At the PBEsol on HSE06 geometries level, substitutional Nb on the Hf site (Nb_{Hf}) in baddeleyite-type hafnium oxide (charge -1, spin 1, about C1 symmetry, nucleus: Hf with 7 O at 2.06 to 2.25 Å, 3.38 Å from the atom with the most spin) shows an atomic spin population (Voronoi partitioning) of 0.025 electrons.
At the PBEsol on HSE06 geometries level, substitutional As on the Si site neighboring substitutional P on the Si site (As_{Si}–P_{Si}) in alpha-quartz silica [No. 154] (-1 charge state, S = 1/2, symmetry close to C1) (remark: this charge is never the stable one) shows a total arsenic spin population of 0.65 electrons, a total oxygen spin population of 0.32 electrons, a total phosphorus spin population of 0.01 electrons and a total silicon spin population of 0.03 electrons.
According to scalar-relativistic PBE0, a single gas-phase pair of neutral Zn and Bi atoms (most stable electronic state found, E = 0 for the dissociated atoms) (remark: not checked against measurements) has an interatomic potential at 0.35 Å of 8666.4 eV, an interatomic potential at 0.4 Å of 5972.0 eV, an interatomic potential at 0.45 Å of 4231.8 eV, an interatomic potential at 0.5 Å of 3030.8 eV, an interatomic potential at 0.6 Å of 1602.4 eV and an interatomic potential at 0.7 Å of 908.2 eV.
At the transition-state theory on r²SCAN+rVV10 level, tricarbonyl(1,3-cyclohexadiene)ruthenium adsorbed on a full inhibitor layer of pyridine (bound by pyridine → pyridine*; 2.5 per nm²), less one molecule per cell, on clean (0001) facet of Ru (surface cell area 1.57 nm²) (remark: not checked against measurements; with estimated vibrations) shows an Arrhenius Ea for molecular desorption at 250 °C of 4.04 eV, a lg(A/s⁻¹) for desorption of the undissociated molecule, T = 250 °C of 20.9, a log10 of the rate coefficient for molecular desorption in s⁻¹ at 150 °C of -27.2, a log10 of the rate coefficient for molecular desorption in s⁻¹ at 250 °C of -18.0 and a log10 of the rate coefficient for molecular desorption in s⁻¹ at 350 °C of -11.8.
According to r²SCAN+rVV10, a shorted metal-ferroelectric-metal structure of Pca2_1 ZrO2(001) with Ti(0001) as top and bottom electrodes (8 cation planes thick, hcp Ti strained to fit the film, abrupt single-domain model, polarization counted from cubic fluorite, planes counted from the interface that the polarization points away from) (remark: not checked against measurements; the film became distorted at an interface) has a DOS at the Fermi level in cation layer 1 of 0.098 per eV per cation, a DOS at the Fermi level in cation layer 2 of 0.0093 per eV per cation, a DOS at the Fermi level in cation layer 3 of 0.0016 per eV per cation, a DOS at the Fermi level in cation layer 4 of 0.00037 per eV per cation, a DOS at the Fermi level in cation layer 5 of 0.0012 per eV per cation and a DOS at the Fermi level in cation layer 6 of 0.013 per eV per cation.
According to PBEsol on rescaled r²SCAN geometries, interstitial O paired with Al substituting for Rh in rhodium (Rh) [No. 225] (108-site cell, 1.76 Å separation, no common host neighbours, O with 3 Rh neighbours) (remark: not checked against measurements; the interaction reaches far, so further shells and periodic images may matter) has an Eb (positive if bound) of 0.858 eV.
At the rev-vdW-DF2 level, CHCHCHC(ads) on Al3Sc(111) with Al/Sc termination (remark: this method missed its lab check) shows a formation energy relative to CH4(g) and H2(g) of 4.29 eV.
At the hybrid DFT (HSE06) level, Ce on Ga's site in ZnInGaO4 [R3m] (remark: less sure for a partly filled d or f shell; the host's gap may be too narrow; not checked against measurements) shows a (0/+) thermodynamic transition level above the valence band edge of 2.77 eV and a (0/+) thermodynamic transition level below the conduction band edge of 0.27 eV.
According to RPBE, aluminum (Al) [No. 225] ([211] tensile deformation with full transverse and shear relaxation) (remark: past the first instability in r2SCAN) has a true stress at 15% elongation of 6.42 GPa, a true stress at 17.5% elongation of 6.53 GPa, a true stress at 20% elongation of 6.46 GPa and a true stress at 22.5% elongation of 6.22 GPa.
According to r²SCAN-D4//ωB97X-D3(BJ), the gas-phase ion-pair formation e⁻ + AlMe2(CH2SiMe3) → AlMe(CH2SiMe3)⁺ (rearranged) + CH3⁻ + e⁻ (remark: not checked against measurements) has a thermochemical threshold at 0 K of 9.09 eV.
According to r²SCAN-D4//ωB97X-D3(BJ), the pre-reaction complex of the gas-phase protolysis IrF6 + N2H4 → Ir(NH2NH)F5 + HF (spin quartet) (remark: not checked against measurements; strong spin-orbit coupling is left out) has an enthalpy minus the summed enthalpies of the isolated reactants, all at 298 K of -161.7 kJ/mol.
At the scalar-relativistic CCSD(T) level, a single gas-phase pair of neutral Ca and Cd atoms (most stable electronic state found, E = 0 for the dissociated atoms) (remark: not checked against measurements) shows an interatomic potential at 1.3 Å of 45.45 eV, an interatomic potential at 1.4 Å of 32.09 eV, an interatomic potential at 1.5 Å of 23.06 eV, an interatomic potential at 1.6 Å of 16.93 eV, an interatomic potential at 1.8 Å of 9.461 eV and an interatomic potential at 2 Å of 5.589 eV.
At the transition-state theory on optB88-vdW//r²SCAN+rVV10 level, the reaction Hf(NMe2)4 → Hf(NMe2)3* + NMe2* (Hf(NMe2)4 = tetrakis(dimethylamido)hafnium) at a full inhibitor layer of pyridine (bound by pyridine → C5H4N* + H*; 3.8 per nm²), less one molecule per cell, on clean C54-TiSi2(001) surface (at a gas pressure of 10 Pa, in a 1.57 nm² simulation cell) (remark: not checked against measurements; an unconfirmed saddle; the inhibitors move aside, over an unknown barrier; the slab has a lower form; with estimated vibrations) shows a log10 of the first-order rate constant for reaction of the adsorbed species, in s⁻¹, at 250 °C of -21.4.
At the ωB97M-V//ωB97X-D3(BJ) level, gaseous Hf(NH2)(NMe2)2⁺ (cation of: amidobis(dimethylamido)hafnium) shows a spin multiplicity of the ground state of 1.
According to HSE06-D3(BJ)//r²SCAN+rVV10, the reaction Si-H* + SiH3Cl → Si-SiH2Cl* + H2 on Si(110) at 1 ML H coverage (one H on every top-layer Si) (surface cell area 1.25 nm²) (remark: r2SCAN+rVV10 missed its lab check on barriers) has an activation barrier from the adsorbed state of 2.10 eV and a transition-state level, with the zero of energy at the separated reactants of 1.81 eV.
At the rev-vdW-DF2 on r²SCAN+rVV10 geometries level, one CO2 molecule in hydrogenated amorphous silicon, with 10% H (modelled as H12Si108) (remark: not checked against measurements; a learned potential made the glass; for the intact gas, which may also react with the glass) shows a solution energy at the most stable site (relative to the free gas, negative if bound, median of 5 cells) of -0.03 eV.
At the PBE0-D3(BJ)//ωB97X-D3(BJ) level, the reactant adduct in the vapor-phase ligand-exchange step ReF6 + Al(CH3)3 → Re(CH3)F5 + Al(CH3)2F (multiplicity: doublet) (remark: not checked against measurements; strong spin-orbit coupling is left out) shows an enthalpy minus the summed enthalpies of the isolated reactants, all at 298 K of -21.6 kJ/mol.
According to rev-vdW-DF2, CH3CO* → CH3* + CO* on Mo(110) has a length of the breaking C-C bond at the TS of 2.18 Å, an absolute value of the transition-state imaginary frequency, frozen slab of 445 cm⁻¹, a q_ads(TS), net Bader charge of -1.27 e and a ΔZPE‡ (forward) of -0.10 eV.
According to PBE0-D3(BJ)/SMD//B3LYP-D4, the aqueous cleavage of the Si-O bond of Si(CH3)3-OSi(OH)3 (a cluster model of a silylated oxide or low-k film) by HF with acetic acid (3 additional explicit water molecules, 1 M preassociated etchant, associative pathway) (remark: this method missed its lab check) has a Gibbs free energy of the reactant complex relative to the separated reactants at 25 °C of 7.0 kJ/mol, a Gibbs energy change at 25 °C on going from the separated reactants to transition state 1 (Si-F formation accompanied by 2 H transfers) of 91.2 kJ/mol, a free energy ΔG of the reaction intermediate referenced to infinitely separated reactants (adduct, 25 °C) of 92.3 kJ/mol, a free energy at 25 °C of the transition state TS2 for Si–O cleavage with 3-fold H transfer relative to the reactants at infinite separation of 92.9 kJ/mol and a ΔGPC relative to isolated reactants (T = 25 °C) of 11.6 kJ/mol.
At the transition-state theory with Eckart tunneling on CCSD(T)//ωB97X-D3(BJ) level, the gas-phase oxidative addition Co(CH2CHCH2)(CO)2 + SiH4 → CoH(CH2CHCH2)(SiH3)(CO)2 (remark: the same calculation in ωB97M-V missed its lab check on rates; a large T1 diagnostic; part of the path wasn't followed, so the barrier may be higher; overstated, as the saddle lies below the reactants; may be far slower at low pressure; its basis overbinds saddles with such heavy atoms, so the barrier is probably too low) shows a log10 k_HPL at 100 °C (k in cm³/molecule/s) of -10.5, a log10 k_HPL at 200 °C (k in cm³/molecule/s) of -11.2, a log10 k_HPL at 300 °C (k in cm³/molecule/s) of -11.6 and a log10 k_HPL at 400 °C (k in cm³/molecule/s) of -11.8.
According to PW6B95-D3(BJ)//ωB97X-D3(BJ), the gas-phase reaction Hf(CH3O)(MeCp)2(CH3) + cyclo[NHSiH2NHSiH2] → Hf(cyclo[NSiH2NHSiH2])(CH3O)(MeCp)(CH3) + MeCpH (second reactant: a molecular model of a silazane ring of two Si; surface modeled: silicon nitride; MeCpH: 1-methylcyclopentadiene) (remark: not checked against measurements; a structure keeps a stray imaginary mode) has an enthalpy barrier at 298 K with respect to the free reactants on the singlet potential energy surface of 109.5 kJ/mol.
At the HSE06 on r²SCAN geometries level, β-Ga2O3 (C2/m) with Mo on 4.17% of the Ga sites (1.6×10²¹ cm⁻³) (periodic array of neutral dopants, site beside 6 O, at the undoped r2SCAN lattice, no spin-orbit coupling) (remark: not checked against measurements) shows a total moment μ_tot per dopant of 3 μ_B, an on-site magnetic moment of molybdenum of 2.55 μ_B and a local magnetic moment on the neighbors of Mo of 0.09 μ_B.
At the DFT (r2SCAN) level, polar orthorhombic (Pca21) Hf0.5Zr0.5O2 with Gd on 6.25% of the cation sites and compensating vacancies on 1.56% of the O sites ((111) film at -1% biaxial strain, one quasi-random Hf15Zr15Gd2O63 cell, uniform polarization reversal with oxygen crossing the cation planes, through Pbcm) (remark: the same calculation in r2SCAN+rVV10 missed its lab check; real films switch at far lower fields) shows an intrinsic Ec from the steepest slope of the path (forward) of 17.2 MV/cm and a homogeneous-switching coercive field from the path's steepest slope, backward of 16.3 MV/cm.
According to DFT-PBEsol, the band of the wag of NH2 bonded to Hf and Si (the 3rd highest in wavenumber of 3 such; one mode per cell) at the reacting site before the step N-HfCl3* + NH3 → N-HfCl2(NH2)* + HCl (earlier: HfCl4 binds at N-H and loses Cl as HCl) on β-Si3N4(0001) surface terminated with 6.0 NH2 and 6.0 NH per nm² (1.5 nm² surface cell) (remark: not checked against measurements; less sure, as it couples to atoms that were held; rough, from few k-points) has an absolute IR intensity A per cell (E ∥ surface, both directions summed) of 150 km/mol.